First-principles data

the elementary step CH3CH2I* → C2H5* + I* on Cl-covered Ru(0001) with 5.9 preadsorbed Cl atoms per nm² (slab area 1.02 × 10⁻¹⁴ cm² per cell) was studied in rev-vdW-DF2, where its length of the breaking C-I bond in the transition state equals 3.00 Å, its abs(ν_imag) at the TS, rigid slab equals 70 cm^-1, its q_ads(TS), net Bader charge equals 0.10 e and its zero-point energy correction to the forward activation energy equals -0.07 eV.
Within rev-vdW-DF2, the reaction CH3CH2I* → C2H5* + I* on Mo(110) precovered with 10.7 O per nm² (1.12 nm² cell) (remark: the layer has a lower arrangement that the search missed; the barrier may be too high, as the path starts above the reactants' lowest state; the layer rearranges into a higher form than its reference, and a lower one may exist) is found to have a length of the breaking C-I bond in the transition state of 2.87 Å, an abs(ν_imag) at the TS, rigid slab of 149 cm^-1, a q_ads(TS), net Bader charge of -0.08 e and a zero-point energy correction to the forward activation energy of -0.09 eV.